According to PBEsol, a film with its surfaces parallel to the (110) planes of intermetallic W$_{2}$Mo$_{3}$ (≈9 Å thick, Mo → Co substitution at the outermost Mo sites) has a density of states within about 0.2 eV of the Fermi level of 1.018 states/eV per atom, a spin polarisation near the Fermi level of 3.58 % and a largest spin moment on one atom of 1.114 μB. According to HSE06, the (001) surface of LaFeSi2 [Cmcm] (6.0 Å film) has a density of states within about 0.2 eV of the Fermi level of 0.232 states/eV per atom, a spin polarisation near the Fermi level of 29.86 % and a largest spin moment on one atom of 2.789 μB. According to r2SCAN, a (100)-oriented surface of tantalum tungsten carbide Ta$_{4}$WC$_{5}$ [C2/m, #12] (film thickness 18.0 Å) has a density of states within about 0.2 eV of the Fermi level of 0.335 states/eV per atom. According to HSE12s, a (101)-oriented surface of tantalum boride Ta$_{3}$B$_{2}$ [P4/mbm, #127] (film thickness 7.2 Å) has a density of states within about 0.2 eV of the Fermi level of 0.361 states/eV per atom.